DFT results

When iPrOH adsorbed on bare α-Al2O3(0001) (coverage 0.73 per nm², intact) is calculated with RPBE-D3//r²SCAN+rVV10, the binding energy to the surface (negative if bound) is -1.60 eV.

When rutile TiO2 with 1 Mg for Ti and 2 Sb for Ti in 8 formula units (lowest arrangement found, stress-free, space group Imm2, the ideal rutile cell's axes a ≤ b) is calculated with r²SCAN+rVV10 (remark: this method missed its lab check; the cell is polar, so this may be a frozen ferroelectric's response; undoped rutile TiO2 comes out much too soft), the frequency of the soft mode polarized along a is 51 1/cm, the soft-mode frequency along the b axis is 51 1/cm, the soft-mode frequency along the c axis is 166 1/cm, the fractional soft-mode contribution to ε_ion along a is 0.63, the soft-mode share of the b-axis lattice permittivity is 0.63 and the soft-mode fraction of the ionic dielectric constant along c is 0.14.

When one Mg atom on a free-standing graphene membrane from which one C atom has been removed (where it lands, in a periodic sheet of 71 atoms) is calculated with r²SCAN+rVV10, the work function on the side with the atom is 3.64 eV.

We ran BEEF-vdW on rescaled rev-vdW-DF2 geometries on substitutional S at a top-layer Al site of the Al-terminated θ-CuAl2(001) surface (remark: the same calculation in rev-vdW-DF2 missed its lab check on pure metals; metastable, as the impurity lies lower away from the site) and found that its incorporation energy of S in place of Al (vs. gaseous H2S less H2 for S, crystalline Al for the removed atom) is -0.56 eV and its segregation energy ΔE_seg referenced to a like site 4.7 Å beneath the surface (negative values favour this site) is -1.24 eV.

We ran RPBE//rev-vdW-DF2 on the reaction Mo(PhEt)2(g) + 1/4 (CH3)3CNH2(g) → Mo(s) + 11/2 CH3CCH(g) + 1/4 CH3CN(g) (PhEt: ethylbenzene) (remark: this method missed its lab check, putting depositions too far uphill) and found that its electronic reaction energy ΔEr is 8.56 eV, its Gibbs free energy change at 200 °C for gaseous reactants and products each at 1 bar is 3.83 eV, its Gibbs free energy change at 300 °C for gaseous reactants and products each at 1 bar is 2.95 eV and its Gibbs free energy change at 400 °C for gaseous reactants and products each at 1 bar is 2.08 eV.

We ran HSE06 on r²SCAN geometries on an O atom (bonded to 1 In and 3 Ga; 3.75 Å from the defect) at an O vacancy (charge +2; the missing O was bonded to 1 In and 2 Ga; nearest metals Ga at 2.1 Å, In at 2.1 Å, Ga at 2.2 Å, Ga at 2.6 Å and Ga at 3.4 Å) in indium gallium oxide (amorphous, 1 In per 2 Ga) (remark: such values missed their lab check; a learned potential made the glass; includes a lasting rearrangement of the glass) and found that its ¹⁷O quadrupolar coupling constant C_Q is -2.42 MHz.

When a C atom (in C3H9Si; bonded to 3 H and Si; one of 3 alike) of reacted SiHMe3 (split into C3H9Si (on N) and H (on Ta)) on distorted cubic TaN(100) without adsorbates (coverage 0.65 per nm²) is calculated with RPBE ΔSCF on r²SCAN+rVV10 geometries (remark: not checked against measurements; the thin slab distorts; the surface is metastable, as it has a lower form; the slab is probably too thin, so it may be 0.4 eV off; other products may be lower), the core-level C 1s binding-energy shift (relative to C bonded to 3 H and Si in gaseous SiHMe3, after adding the adsorbate-free surface's work function) is -1.71 eV.

When a Ga atom (bonded to 4 O; 2.24 Å from the defect) at an O vacancy holding one H (charge +1; as H on metal; the missing O was bonded to 2 Ga and 1 Zn; nearest metals Zn at 2.2 Å, Ga at 2.2 Å, Ga at 2.4 Å, Zn at 2.8 Å and Ga at 3.2 Å) in amorphous form of InGaZnO4 is calculated with LAK on r²SCAN geometries (remark: such values missed their lab check; a learned potential made the glass), the C_Q(⁷¹Ga) is -21.3 MHz.

We ran r²SCAN+rVV10//rev-vdW-DF2 on the reaction cyclo[CCHCH(O)CHCHCH]* → CHCCHCHCHCHO* on Ru(0001) (remark: the same calculation in rev-vdW-DF2 missed its lab check) and found that its activation barrier relative to the adsorbed reactant is 0.89 eV.

When the O2CH⁺ (rearranged structure) + SiF3⁻ ion-pair channel of electron collisions with SiF3(O2CH) in the gas phase is calculated with ωB97M-V//ωB97X-D3(BJ) (remark: not checked against measurements), the thermodynamic threshold energy at 0 K is 10.41 eV.

We ran HSE06 hybrid DFT on oxygen vacancy near the a-Al2O3/a-InGa3Zn2O8 interface (1.9 Å into the amorphous Al2O3 from interface 1, at a site bonded to 2 Al + 1 Ga) (remark: one site in one model; one charge is only metastable; a nearby site is lower; a lower state of another sort isn't counted; a lower structure may be missing; this method missed its lab check; includes rebonding) and found that its vertical CTL (+1 → +2) referenced to the VBM of a-InGa3Zn2O8 is 1.61 eV, its E_relax after vertical transition (+1 → +2) is 1.87 eV and its 1D configuration coordinate offset ΔQ, charge states +2/+1 is 8.2 amu^½ Å.

We ran r²SCAN on r²SCAN+rVV10 geometries on a surface C atom (bonded to 3 H, and to C of the adsorbate; 0.1 Å above the adsorbate-free surface's top heavy atom) beside reacted hexafluoroacetylacetone (enol) (turned into C6H5F6O2 (with CH3 from the slab, on Si)) on amorphous SiO2 bearing 4.1 silicon-bound CH3 groups per square nanometer (coverage 0.69 per nm²) (remark: one small patch, and a learned potential made the glass; other products may be lower) and found that its Bader charge on C in the ground state is -0.08 e and its q_Bader(C) with the core hole (hole charge included) is -1.09 e.

When Br⁻ production by DEA to gas-phase CH3Br with CH3 as the neutral fragment is calculated with CCSD(T)//ωB97X-D3(BJ) (remark: not checked against measurements), the thermodynamic threshold energy at 0 K is -0.36 eV.

We ran r²SCAN+rVV10 on a free-standing (0001) film of 5 cation layers cut from layered hexagonal (P63/mmc) ZnO (indexed on a 3.4 × 3.4 × 4.4 Å cell, bare) (remark: this method missed its lab check) and found that its (d_1,2 − d_bulk)/d_bulk for cation planes numbered from the surface (mean over both sides of the slab) is -2.2 % and its (d_2,3 − d_bulk)/d_bulk for cation planes numbered from the surface (mean over both sides of the slab) is 0.3 %.

When an isolated system of one neutral arsenic atom and one neutral rubidium atom (lowest electronic state found, head-on collision, by centre-of-mass energy) is calculated with scalar-relativistic CCSD(T) (remark: not checked against measurements), the apsis of the collision at 1000 eV is 0.616 angstrom and the apsis of the collision at 3000 eV is 0.4308 angstrom.

When an N atom (in C12H33HfN4; bonded to 2 C and Hf, and to Zr of the surface) of reacted Hf(NEtMe)4 (turned into C12H33HfN4 (with H from the slab, on O and Zr)) on hydroxylated m-ZrO2(-111) at a bridging OH coverage of 4.5 nm⁻² (coverage 0.75 per nm²) is calculated with r²SCAN ΔSCF on r²SCAN+rVV10 geometries (remark: its lab check passed, but had no case like this; other products may be lower), the BE(N 1s) relative to E_vac of the surface prior to adsorption (single-line experimental calibration) is 402.52 eV.

When substitutional P on the N site in β-silicon nitride (charge -1, spin 1/2, on the N site with 3 Si at a mean 1.74 Å, about C1 symmetry, nucleus: Si with 3 N at 1.75 to 1.76 Å, 1 P at 2.18 Å and 1 Si at 2.45 Å, with the most spin) is calculated with DD-PBE0 on HSE06 geometries (remark: this charge is never the stable one), the integrated spin magnetization in the atom's Voronoi volume is 0.326 electrons.

We ran rev-vdW-DF2//r²SCAN+rVV10 on the etch step *Ga + *NH2 + HF(g) → *Ga-F + NH3(g) (HF turning NH2 into NH3) on GaN(10-10) with coadsorbed NH2 (one on each surface Ga) and H (one on each surface N) (0.99 nm² cell) (remark: not checked against measurements; a barrierless path may exist; a higher saddle may lie on the way; the saddle covers only a later part of the step; the saddle covers only part of the step) and found that its reverse barrier from the adsorbed products is 0.73 eV.

We ran PBEsol (partly with r²SCAN force constants) + T-matrix and Boltzmann transport on substitutional P on the As site in zinc-blende aluminum arsenide (neutral) (remark: the same calculation in r2SCAN missed its lab check) and found that its defect density required to reduce the lattice thermal conductivity by 10% at 300 K is 2.2e+19 per cm³ and its defect density required to reduce the lattice thermal conductivity by 50% at 300 K is 3.7e+20 per cm³.

When wurtzite Zn0.67Mg0.33O doped with Ge (2.08% of cation sites), charge-compensated by cation vacancies (2.08% of cation sites) (stress-free, one quasi-random Zn30Mg16GeO48 cell, uniform polarization reversal through the layered hexagonal structure) is calculated with DFT (PBEsol) (remark: the same calculation in r2SCAN+rVV10 missed its lab check; real films switch at far lower fields), the theoretical intrinsic coercivity from the steepest slope of the polarization-reversal path, forward is 11.5 MV/cm and the backward intrinsic coercive field (maximum-slope estimate from the switching path) is 8.2 MV/cm.

We ran rev-vdW-DF2 on *Al(CH3)2Cl → *Al(CH3)Cl + *CH3 on the Al-terminated (100) facet of RuAl (remark: this method missed its lab check) and found that its activation barrier relative to the adsorbed reactant is 0.88 eV and its ETS relative to the gas-phase reactant is -0.90 eV.

We ran DFT-LDA on Pca2₁ HfO2 with 9.38% Si on the cation sites (stress-free, one quasi-random Hf29Si3O64 cell) (remark: not checked against measurements; uncertain, as one strain is very soft) and found that its BH is 192 GPa and its VRH shear modulus is 70 GPa.

We ran PBE0-D3(BJ)//ωB97X-D3(BJ) on the gas-phase dissociative electron attachment e⁻ + CrI3 → CrI2⁻ + I (remark: not checked against measurements) and found that its thermodynamic threshold energy at 0 K is -1.37 eV.

We ran r2SCAN meta-GGA on an O atom (bonded to 3 In and 1 Ga; 3.32 Å from the defect) at interstitial H (charge -1; as H on metal; nearest metals In at 1.8 Å, In at 1.9 Å, Ga at 3.1 Å, Ga at 3.3 Å and In at 3.3 Å) in amorphous indium gallium zinc oxide with an atomic ratio of In:Ga:Zn = 10:1:1 (remark: such values missed their lab check; a learned potential made the glass; usually not the lowest form at this charge; includes a lasting rearrangement of the glass) and found that its ¹⁷O quadrupolar coupling constant C_Q is -2.49 MHz and its quadrupolar asymmetry parameter ηQ is 0.67.

We ran rev-vdW-DF2 on the elementary step CF3C(O)CC(O)CF(O)O* + * → CF3C(O)CCO* + OCFO* on Cu(111) (remark: not checked against measurements) and found that its reaction energy at infinite separation of the adsorbed species is -1.28 eV.

We ran ωB97M-V//r²SCAN+rVV10 on the reaction O-H* + Mo(NtBu)2(NMe2)2 → O-Mo(NtBu)(NHtBu)(NMe2)2* (Mo(NtBu)2(NMe2)2 = bis(tert-butylimido)bis(dimethylamido)molybdenum) on a-Ta2O5 (4.7 OH/nm²) (1.27 nm² cell) (remark: r2SCAN+rVV10 missed its lab check on barriers; a lower, reacted state exists; crowded by its periodic images; one patch of a glass that a learned potential made; the slab has a lower form) and found that its ETS − EIS, with the adsorbed state as initial state (IS) is 0.91 eV.

We ran optB88-vdW//rev-vdW-DF2 on SiI3OCH(CH3)2 on the Si-terminated C49-TiSi2(021) surface (a < c < b) (remark: the same calculation in rev-vdW-DF2 missed its lab check) and found that its ΔE_ads (negative for stable adsorption) is -0.92 eV and its formation energy relative to CH4(g), H2O(g), SiH4(g), HI(g) and H2(g) is -1.90 eV.

When a Si dangling bond (backed by two Si and one O) near the interface of Al2O3 on Si(001) (0.6 Å into the Si from interface 1, the upper (001) face of Si against Al2O3, total charge 0, reaction: Si-H → H in one of that atom's back bonds) is calculated with HISS + transition-state theory with a kT/h prefactor (remark: one path at one site in one model; the same calculation in HSE06 missed its lab check), the log10 kf (kf in s⁻¹, ZPE-corrected) at 125 °C is -15.3 and the log10 kf (kf in s⁻¹, ZPE-corrected) at 400 °C is -3.6.

When MoCl5 + Si2H6 → MoHCl4 + SiH3SiH2Cl (gas-phase ligand exchange) is calculated with ωB97X-D3(BJ), the d(Mo–H) of the new bond in the first product is 1.64 angstrom, the Mayer's bond order for the new molybdenum-hydrogen bond in the first-listed product is 0.92, the Hirshfeld charge of Mo in the first product is 0.61 e, the r_Si–Cl (new bond in product 2) is 2.06 angstrom, the Si-Cl Mayer BO (bond formed, product 2) is 1.11 and the Hirshfeld partial charge on Si at the reaction center of the second product is 0.25 e.

We ran B2GP-PLYP-D3(BJ)//ωB97X-D3(BJ) on the gas-phase dissociative electron attachment e⁻ + Ni(CO)3(PF3) → Ni(CO)3⁻ + PF3 (remark: not checked against measurements; spin-contaminated) and found that its thermodynamic threshold energy at 0 K is 0.72 eV.

When an extra K atom in porous organosilicate glass (SiCOH) with two methyl groups to three Si (charge +1, mean over cells' lowest sites) is calculated with r2SCAN meta-GGA (remark: the glass is a bond-switching model), the K Bader charge is 0.91 e and the total spin magnetic moment is 0 Bohr magnetons.

We ran PBEsol (partly with r²SCAN force constants) + T-matrix on substitutional Pd on the Si site in 4H-silicon carbide (space group P6_3mc) (4H polytype, hexagonal (h) Si site, charge -1, 3 unpaired electrons) (remark: not checked against measurements; the defect's scattering is probably a little low; a weak resonance can come from the cell's size; leaves out scattering by the defect's spin or reorientation; from a small supercell, whose images affect the defect strongly) and found that its resonance frequency for phonon scattering is 3.7 THz.